amorphous Si3N4 with 4.3 NH2 and 4.3 NH per nm², tetrakis(dimethylamido)hafnium adsorbed on a full inhibitor layer of hexafluoroacetylacetone (enol) (bound by Hhfac + NH2* → C5HO2F6* + NH3; 1.7 per nm²), less one molecule per cell,, 1.16 nm² cell, gas at 10 Pa by transition-state theory on r2SCAN+rVV10 (remark: not checked against measurements; one patch of a glass that a learned potential made; the slab has a lower form; with estimated vibrations) -> log10 of the equilibrium fractional coverage by the intact molecule at 250 °C, ignoring reactions -6.1
gaseous Cu(dmae)2, dmae: 2-dimethylaminoethoxo by PBE0-D3(BJ) -> dipole moment 0.02 D, HOMO level -5.53 eV, computed frontier orbital energy gap 4.60 eV, vibrational zero-point energy 762.3 kJ/mol, standard molar entropy at 298 K 513 J/(mol K), harmonic vibrational frequency of the most intense IR band 3008 cm-1
TiN(111) with θ(O) = 1 at the next N sites and θ(H) = 1/3 on top of the O, reaction OH* + EtOH → OEt* + H2O (EtOH = ethanol), 0.93 nm² cell, gas at 10 Pa by transition-state theory on r2SCAN+rVV10 (remark: this method missed its lab check on sticking probabilities) -> common logarithm of the net per-site reaction rate in s⁻¹ at 150 °C, competition from other reactions ignored -18.5, common logarithm of the net per-site reaction rate in s⁻¹ at 250 °C, competition from other reactions ignored -15.0, common logarithm of the net per-site reaction rate in s⁻¹ at 350 °C, competition from other reactions ignored -12.6, common logarithm of the net per-site reaction rate in s⁻¹ at 450 °C, competition from other reactions ignored -10.9
gas-phase reaction Ti(vinyl)(NMe2)3 → Ti(NMe2)3 + vinyl by ωB97M(2)//PBE0-D3(BJ) (remark: not checked against measurements) -> bond dissociation enthalpy at 298 K 322.1 kJ/mol